PCl3 on hydroxylated α-quartz SiO2(0001) with 9.7 geminal (Q2) silanols per nm², non-dissociative adsorption, θ = 0.70 nm⁻²
functional: ωB97M-V//r²SCAN+rVV10
remark: the same calculation in r2SCAN+rVV10 missed its lab check
E_ads (negative for stable adsorption): -0.38 eV